DFT results

compound, space group, functional, formation energy [eV per atom], experiment
eta′-Cu6Sn5, -, DFT (r2SCAN), 0.02, "formation enthalpy -77.4 kJ/mol, or -0.07293 eV/atom (η', 298 K)"
ordered HgSe0.75S0.25, #31, r2SCAN+rVV10, -0.22, -
BiTaS2, P63/mmc, r2SCAN+rVV10, -0.93, -
Li5MgZnAs3, #8, DFT (r2SCAN), -0.78, -
K2Mg3Te4, C222, r2SCAN+rVV10, -1.13, -
Na2YScSeS3, #160, DFT (r2SCAN), -2.03, -
ZnB4N4, P-6m2, r2SCAN+rVV10, -1.22, -
Cu2MnF6, #12, r2SCANh, -2.25, -
FeInSn2O6, #146, DFT (r2SCAN), -1.54, -
SrBi4Ta2O11Te, Pmc21, revTPSS, -2.02, -
Ti5B4C3, #65, DFT (r2SCAN), -0.86, -
IrPdIn2, #225, DFT (r2SCAN), -0.34, -
AlTiBO5, #2, r2SCAN+U, -3.04, -
Zr2Rh2GeTe, #115, DFT (PBEsol), -0.92, -
Rb2PdBi2, #63, r2SCAN+rVV10, -0.46, -
Na2PdH2, #139, r2SCAN+rVV10, -0.30, -